Computed values

* tetragonal Ba2Ta5O9 (P4/mmm, No. 123): DFT (r2SCAN) crystallographic density Dx 10.35 g/cm3, cohesion energy 7.17 eV atom⁻¹, density of states at the Fermi level 0.127 per eV per atom
* orthorhombic Ac2NiPdIn (Amm2, No. 38): DFT (r2SCAN) crystallographic density Dx 9.17 g/cm3, energy above the convex hull of competing phases 23 meV atom⁻¹, cohesion energy 4.23 eV atom⁻¹, density of states at the Fermi level 0.61 per eV per atom
* PdSiSe (P213): DFT (r2SCAN) crystallographic density Dx 6.63 g/cm3, cohesion energy 4.19 eV atom⁻¹
* orthorhombic TiNbO4 (Aem2, No. 39): DFT (r2SCAN) crystallographic density Dx 4.55 g/cm3, energy above the convex hull of competing phases 132 meV atom⁻¹, cohesion energy 6.66 eV atom⁻¹, density of states at the Fermi level 0.30 per eV per atom
* monoclinic LiBTeO5 (P21/c, No. 14): DFT (r2SCAN) crystallographic density Dx 4.82 g/cm3, energy above the convex hull of competing phases -2 meV atom⁻¹, cohesion energy 4.80 eV atom⁻¹
* CaCu6O8 (C2/m): r2SCAN+U+rVV10 crystallographic density Dx 5.40 g/cm3, energy above the convex hull of competing phases 99 meV atom⁻¹
* monoclinic La2ThScNi4 (Pm, No. 6): DFT (r2SCAN) crystallographic density Dx 7.95 g/cm3, energy above the convex hull of competing phases 10 meV atom⁻¹, cohesion energy 4.91 eV atom⁻¹, density of states at the Fermi level 0.72 per eV per atom
* Nb5Au2Zn (P4/mmm): DFT (r2SCAN) crystallographic density Dx 10.95 g/cm3, energy above the convex hull of competing phases 195 meV atom⁻¹, cohesion energy 5.01 eV atom⁻¹, density of states at the Fermi level 0.61 per eV per atom
* cubic Tb4MgNi (F-43m, No. 216): DFT (r2SCAN) crystallographic density Dx 7.57 g/cm3, energy above the convex hull of competing phases -13 meV atom⁻¹, density of states at the Fermi level 0.99 per eV per atom
* monoclinic As4O8 (C2/c, No. 15): r2SCAN+rVV10 crystallographic density Dx 4.06 g/cm3, energy above the convex hull of competing phases 58 meV atom⁻¹, cohesion energy 4.15 eV atom⁻¹
* rhombohedral Y3IrO6 (R-3, No. 148): r2SCAN+rVV10 crystallographic density Dx 6.96 g/cm3, energy above the convex hull of competing phases 79 meV atom⁻¹, cohesion energy 6.87 eV atom⁻¹
* triclinic MgRu3Os3Al2Si7 (P-1, No. 2): r2SCAN+rVV10 crystallographic density Dx 8.51 g/cm3, energy above the convex hull of competing phases 9 meV atom⁻¹, cohesion energy 6.12 eV atom⁻¹